DFT results

1. Si at the Σ5 (001) twist boundary in face-centred cubic Rh, solute concentration at the boundary of 1 atom/0.72 nm²: r2SCAN (remark: this method missed its lab check) segregation energy at the most stable site, relative to a substitutional site in bulk Rh (negative = favorable segregation) -0.56 eV